DFT results

Task: estimate the PBE+D3(BJ) result for Mo₂Se₃Te (P3m1) (-0.5% uniaxial strain parallel to [112̄0]).
Answer: lowest q = 0 optical phonon frequency ν_opt (minus sign if imaginary) 30.38 cm-1

Q: What does PET-OMat-S (machine-learned potential) give for purple gold (Al₂Au)?
A: The lowest q = 0 optical phonon frequency ν_opt (minus sign if imaginary) is 202.9 cm-1.

Q: What does DFT-PBEsol give for intermetallic CoNiAl₂ (P4/mmm) (at a pressure of 16 GPa)?
A: The lowest q = 0 optical phonon frequency ν_opt (minus sign if imaginary) is 215.0 cm-1.

Task: estimate the SevenNet-0 (machine-learned potential) result for F₂O₂SmY (R3m).
Answer: lowest q = 0 optical phonon frequency ν_opt (minus sign if imaginary) 109.0 cm-1

Task: estimate the DFT-PBE result for rutile O₂Sn (P4₂/mnm).
Answer: lowest q = 0 optical phonon frequency ν_opt (minus sign if imaginary) 77.83 cm-1

Q: What does DFT-r2SCAN give for TaWAs₂ (tantalum tungsten arsenide) (Pmm2) (-2.4% biaxial strain parallel to (100))?
A: The lowest q = 0 optical phonon frequency ν_opt (minus sign if imaginary) is 75.37 cm-1.

Q: What does DFT-PBE give for a 2D sheet of NbSSe (at the lattice parameters of MoSSe)?
A: The lowest q = 0 optical phonon frequency ν_opt (minus sign if imaginary) is 158.6 cm-1.

Q: What does DFT-PBEsol give for Al₂B₂N₃P (Pm)?
A: The lowest q = 0 optical phonon frequency ν_opt (minus sign if imaginary) is 186.6 cm-1, the average electronic part of the relative permittivity is 6.777 and the polarization-averaged long-wavelength refractive index is 2.603.

Task: estimate the DFT-PBEsol result for B2 MoW (Pm3̄m) (-4.5% uniaxial strain parallel to [111]).
Answer: lowest q = 0 optical phonon frequency ν_opt (minus sign if imaginary) 180.0 cm-1

Q: What does PET-OMAD-S (machine-learned potential) give for NaLiCo2O4 (Pmm2)?
A: The lowest q = 0 optical phonon frequency ν_opt (minus sign if imaginary) is -71.57 cm-1.

Q: What does DFT-PBE give for a 2D sheet of GaS (gallium sulfide) (+1% in-plane uniaxial strain perpendicular to the shortest lattice vector)?
A: The lowest q = 0 optical phonon frequency ν_opt (minus sign if imaginary) is 67.50 cm-1.

Q: What does PET-OMat-S (machine-learned potential) give for Au2Ni2In (P3m1)?
A: The lowest q = 0 optical phonon frequency ν_opt (minus sign if imaginary) is 12.76 cm-1.